Al2NiSc (Cmcm), r2SCAN structure, axes a < c < b | DFT-HSE06 | product ρλ of resistivity and mean free path (constant mean free path, along a) 11.7 ×10⁻¹⁶ Ω m² | product ρλ of resistivity and mean free path (constant mean free path, along b) 16.3 ×10⁻¹⁶ Ω m² | product ρλ of resistivity and mean free path (constant mean free path, along c) 23.8 ×10⁻¹⁶ Ω m² | product ρλ of resistivity and mean free path (constant mean free path, from the conductivity's mean over directions) 15.9 ×10⁻¹⁶ Ω m²
Lu2Mo2C3 (C2/m), crystal structure from r²SCAN, cell edges b, c, a in order of increasing length | LAK | product ρλ of resistivity and mean free path (constant mean free path, from the conductivity's mean over directions) 25.6 ×10⁻¹⁶ Ω m²
SrRu2As2 (I4/mmm), r2SCAN-optimized geometry | r2SCAN with spin–orbit coupling | product ρλ of resistivity and mean free path (constant mean free path, along a) 22.6 ×10⁻¹⁶ Ω m² | product ρλ of resistivity and mean free path (constant mean free path, along c) 23.7 ×10⁻¹⁶ Ω m² | product ρλ of resistivity and mean free path (constant mean free path, from the conductivity's mean over directions) 23.0 ×10⁻¹⁶ Ω m²
La5B2N6 (C2/m), r2SCAN structure, axes b < c < a | DFT-PBEsol | product ρλ of resistivity and mean free path (constant mean free path, from the conductivity's mean over directions) 59.0 ×10⁻¹⁶ Ω m²
LuPt2Si2 (I4/mmm), r2SCAN structure | DFT-r2SCAN | product ρλ of resistivity and mean free path (constant mean free path, along a) 12.6 ×10⁻¹⁶ Ω m² | product ρλ of resistivity and mean free path (constant mean free path, along c) 9.19 ×10⁻¹⁶ Ω m² | product ρλ of resistivity and mean free path (constant mean free path, from the conductivity's mean over directions) 11.2 ×10⁻¹⁶ Ω m²
Ba2Bi (I4/mmm), r2SCAN-optimized geometry | DFT-r2SCAN (remark: without dispersion, so weakly bound layers or chains may lie too far apart) | product ρλ of resistivity and mean free path (constant mean free path, along a) 39.7 ×10⁻¹⁶ Ω m² | product ρλ of resistivity and mean free path (constant mean free path, along c) 629 ×10⁻¹⁶ Ω m² | product ρλ of resistivity and mean free path (constant mean free path, from the conductivity's mean over directions) 57.8 ×10⁻¹⁶ Ω m²
LiPd2Sn (Fm-3m), r2SCAN-optimized geometry | DFT-PBEsol (remark: the lattice has imaginary phonons at 295 K in one or more functionals) | product ρλ of resistivity and mean free path (constant mean free path) 8.29 ×10⁻¹⁶ Ω m²
SrAl2 (Imma), r2SCAN structure, axes a < c < b | DFT-HSE06 | product ρλ of resistivity and mean free path (constant mean free path, along a) 38.5 ×10⁻¹⁶ Ω m² | product ρλ of resistivity and mean free path (constant mean free path, along b) 88.5 ×10⁻¹⁶ Ω m² | product ρλ of resistivity and mean free path (constant mean free path, along c) 83.5 ×10⁻¹⁶ Ω m² | product ρλ of resistivity and mean free path (constant mean free path, from the conductivity's mean over directions) 61.0 ×10⁻¹⁶ Ω m²
Mg2Hg (Pnma), crystal structure from r2SCAN, cell edges b, a, c in order of increasing length | r2SCAN with spin–orbit coupling | product ρλ of resistivity and mean free path (constant mean free path, along a) 14.3 ×10⁻¹⁶ Ω m² | product ρλ of resistivity and mean free path (constant mean free path, along b) 14.1 ×10⁻¹⁶ Ω m² | product ρλ of resistivity and mean free path (constant mean free path, along c) 14.2 ×10⁻¹⁶ Ω m² | product ρλ of resistivity and mean free path (constant mean free path, from the conductivity's mean over directions) 14.2 ×10⁻¹⁶ Ω m²
CaGe (Cmcm), r²SCAN geometry, c < a < b setting | LAK | product ρλ of resistivity and mean free path (constant mean free path, along a) 34.9 ×10⁻¹⁶ Ω m² | product ρλ of resistivity and mean free path (constant mean free path, along b) 59.8 ×10⁻¹⁶ Ω m² | product ρλ of resistivity and mean free path (constant mean free path, along c) 22.4 ×10⁻¹⁶ Ω m² | product ρλ of resistivity and mean free path (constant mean free path, from the conductivity's mean over directions) 33.4 ×10⁻¹⁶ Ω m²
CrB-type calcium monosilicide, r²SCAN geometry, c < a < b setting | DFT-PBEsol | product ρλ of resistivity and mean free path (constant mean free path, along a) 26.9 ×10⁻¹⁶ Ω m² | product ρλ of resistivity and mean free path (constant mean free path, along b) 43.2 ×10⁻¹⁶ Ω m² | product ρλ of resistivity and mean free path (constant mean free path, along c) 18.4 ×10⁻¹⁶ Ω m² | product ρλ of resistivity and mean free path (constant mean free path, from the conductivity's mean over directions) 26.2 ×10⁻¹⁶ Ω m²
LiIrAl2 (Fm-3m) | LAK (remark: not checked against measurements) | product ρλ of resistivity and mean free path (constant mean free path) 8.46 ×10⁻¹⁶ Ω m²
Ba7Al13 (P-3m1), r2SCAN-optimized geometry | DFT-PBEsol | product ρλ of resistivity and mean free path (constant mean free path, along a) 23.6 ×10⁻¹⁶ Ω m² | product ρλ of resistivity and mean free path (constant mean free path, along c) 65.8 ×10⁻¹⁶ Ω m² | product ρλ of resistivity and mean free path (constant mean free path, from the conductivity's mean over directions) 30.0 ×10⁻¹⁶ Ω m²
CsGa7 (R-3m), r2SCAN-optimized geometry | DFT-HSE06 | product ρλ of resistivity and mean free path (constant mean free path, along a) 36.9 ×10⁻¹⁶ Ω m² | product ρλ of resistivity and mean free path (constant mean free path, along c) 199 ×10⁻¹⁶ Ω m² | product ρλ of resistivity and mean free path (constant mean free path, from the conductivity's mean over directions) 50.7 ×10⁻¹⁶ Ω m²
D022 Al3Hf, Al3Ti-type structure | r2SCAN with spin–orbit coupling (remark: not checked against measurements) | product ρλ of resistivity and mean free path (constant mean free path, along a) 15.0 ×10⁻¹⁶ Ω m² | product ρλ of resistivity and mean free path (constant mean free path, along c) 16.1 ×10⁻¹⁶ Ω m² | product ρλ of resistivity and mean free path (constant mean free path, averaged over directions) 15.4 ×10⁻¹⁶ Ω m²
La4C2Br5 (Immm), r2SCAN structure, axes a < b < c | LAK (remark: without dispersion, so weakly bound layers or chains may lie too far apart) | product ρλ of resistivity and mean free path (constant mean free path, along a) 26.9 ×10⁻¹⁶ Ω m² | product ρλ of resistivity and mean free path (constant mean free path, along b) 275 ×10⁻¹⁶ Ω m² | product ρλ of resistivity and mean free path (constant mean free path, along c) 2810 ×10⁻¹⁶ Ω m² | product ρλ of resistivity and mean free path (constant mean free path, from the conductivity's mean over directions) 72.8 ×10⁻¹⁶ Ω m²
V2Al5Ge5 (Cmcm), r2SCAN-optimized geometry with lattice parameters a < c < b | DFT-PBEsol | product ρλ of resistivity and mean free path (constant mean free path, along a) 42.2 ×10⁻¹⁶ Ω m² | product ρλ of resistivity and mean free path (constant mean free path, along b) 26.7 ×10⁻¹⁶ Ω m² | product ρλ of resistivity and mean free path (constant mean free path, along c) 22.8 ×10⁻¹⁶ Ω m² | product ρλ of resistivity and mean free path (constant mean free path, from the conductivity's mean over directions) 28.6 ×10⁻¹⁶ Ω m²
Li2AgAl (F-43m) | DFT-HSE06 (remark: not checked against measurements) | product ρλ of resistivity and mean free path (constant mean free path) 8.85 ×10⁻¹⁶ Ω m²
La3Pd4 (R-3), r2SCAN-optimized geometry | DFT-HSE06 | product ρλ of resistivity and mean free path (constant mean free path, along a) 33.8 ×10⁻¹⁶ Ω m² | product ρλ of resistivity and mean free path (constant mean free path, along c) 17.4 ×10⁻¹⁶ Ω m² | product ρλ of resistivity and mean free path (constant mean free path, from the conductivity's mean over directions) 25.7 ×10⁻¹⁶ Ω m²
Cu9S5 (R-3m), r2SCAN-optimized geometry | DFT-HSE06 | product ρλ of resistivity and mean free path (constant mean free path, along a) 23.6 ×10⁻¹⁶ Ω m² | product ρλ of resistivity and mean free path (constant mean free path, along c) 93.6 ×10⁻¹⁶ Ω m² | product ρλ of resistivity and mean free path (constant mean free path, from the conductivity's mean over directions) 31.4 ×10⁻¹⁶ Ω m²
LiIr (P-6m2), r2SCAN-optimized geometry | r2SCAN with spin–orbit coupling | product ρλ of resistivity and mean free path (constant mean free path, along a) 6.77 ×10⁻¹⁶ Ω m² | product ρλ of resistivity and mean free path (constant mean free path, along c) 381 ×10⁻¹⁶ Ω m² | product ρλ of resistivity and mean free path (constant mean free path, from the conductivity's mean over directions) 10.1 ×10⁻¹⁶ Ω m²
Zr5Pd9P7 (Amm2), r2SCAN-optimized geometry with lattice parameters a < c < b | DFT-HSE06 | product ρλ of resistivity and mean free path (constant mean free path, along a) 43.4 ×10⁻¹⁶ Ω m² | product ρλ of resistivity and mean free path (constant mean free path, along b) 81.8 ×10⁻¹⁶ Ω m² | product ρλ of resistivity and mean free path (constant mean free path, along c) 47.0 ×10⁻¹⁶ Ω m² | product ρλ of resistivity and mean free path (constant mean free path, from the conductivity's mean over directions) 53.0 ×10⁻¹⁶ Ω m²
hafnium tritelluride (P21/m), crystal structure from r2SCAN, cell edges b, a, c in order of increasing length | LAK (remark: without dispersion, so weakly bound layers or chains may lie too far apart) | product ρλ of resistivity and mean free path (constant mean free path, from the conductivity's mean over directions) 33.5 ×10⁻¹⁶ Ω m²
ScNiB4 (Pbam), r²SCAN geometry, c < a < b setting | DFT-PBEsol | product ρλ of resistivity and mean free path (constant mean free path, along a) 17.7 ×10⁻¹⁶ Ω m² | product ρλ of resistivity and mean free path (constant mean free path, along b) 30.0 ×10⁻¹⁶ Ω m² | product ρλ of resistivity and mean free path (constant mean free path, along c) 11.1 ×10⁻¹⁶ Ω m² | product ρλ of resistivity and mean free path (constant mean free path, from the conductivity's mean over directions) 16.7 ×10⁻¹⁶ Ω m²